Computed values

| compound | space group | case | method | remark | result |
|---|---|---|---|---|---|
| GaPt5As | P4/mmm | substitutional Sn on the As site (Sn_As), substituted fraction x = 1/4 | r²SCAN+D3(BJ)-ATM | - | ΔE_sub 0.06 eV |
| ordered AlP0.5As0.25Sb0.25 | Amm2 | neutral As-site vacancy (V_As), 32-atom simulation cell | HSEsol | - | calculated max. energy gap near E_F 0.318 eV; calculated electronic gap between occupied and empty levels 0.318 eV; total spin moment m_s of the cell 0.997 Bohr magnetons; largest single-site spin moment (m_max) 0.063 Bohr magnetons |
| ZnBeS2(11-20) surface | Cm | 7.2 Å thick | WC | doubtful: it includes the strain energy of another functional's geometry | E_surf 0.67 J/m² |
| MAX-phase GaZr2C(11-20) surface | - | 8.2 Å thick | DFT (PBEsol) | - | density of states within about 0.2 eV of the Fermi energy 0.705 states/eV per atom |
| CoLi2GeS4 | Pc | - | DFT (PBEsol) | - | calculated max. energy gap near E_F 0.292 eV; calculated electronic gap between occupied and empty levels 0.292 eV |
| VOCl | Pmmn | two-dimensional structure, 1L | LDA+U | - | net magnetic moment μ 0.67 μ_B/atom |
| chalcopyrite AgInSe2 | I-42d | Al substituting for In, 1 in 8 | TM | doubtful: it includes the strain energy of another functional's geometry | ΔE_sub -0.76 eV |
| Al3CuY3Si2 | P31m | substitutional Ga on the Al site (Ga_Al), substituted fraction x = 1/9 | DFT (r2SCAN) | - | density of states within about 0.4 eV of the Fermi energy 0.384 states/eV per atom |
| In4NP2As(010) surface | Cm | 10.1 Å thick | r²SCAN+rVV10 | - | calculated band gap 0.76 eV |
| CoZrMg(001) surface | Cmcm | 11.9 Å thick | hybrid DFT (HSE06) | doubtful: it includes the strain energy of another functional's geometry | E_surf 1.68 J/m² |
| Rh5Sr2Sb4 | Fmmm | substitutional Bi on the Sb site (Bi_Sb), substituted fraction x = 1/12 | DFT (r2SCAN) | - | density of states within about 0.4 eV of the Fermi energy 0.520 states/eV per atom |
| VKSe2(11-20) surface | P63/mmc | 6.9 Å thick | MACE-MPA-0+D3(BJ) (machine-learned potential) | doubtful: the cells may differ in a second way, such as a distortion that only some of them made, so their differences needn't come from the stated change | E_surf 0.59 J/m² |
| NbTi5(110) surface | Amm2 | 7.8 Å thick | DFT (PBEsol) | - | density of states within about 0.2 eV of the Fermi energy 1.389 states/eV per atom |
| CuPd2Ca2 | Immm | neutral antisite Pd on the Cu sublattice (Pd_Cu), 30-atom simulation cell | DFT (r2SCAN) | - | mean outward relaxation of the nearest neighbours around the defect 0.113 angstrom; maximum host-atom displacement 0.113 angstrom |
| AuRb4ICl2 | P2/m | substitutional Br on the Cl site (Br_Cl) (site 2 of 2), substituted fraction x = 1/8 | r²SCAN+D3(BJ)-ATM | doubtful: it includes the strain energy of another functional's geometry | ΔE_sub 0.25 eV |
| L12 PbPt3 | - | - | hybrid DFT (HSE06) | - | Hill-averaged Poisson ratio 0.379; longitudinal sound speed in the polycrystalline material 3.706 km/s; transverse sound velocity v_t of the polycrystalline aggregate 1.637 km/s; Θ_D (elastic) 214.1 K |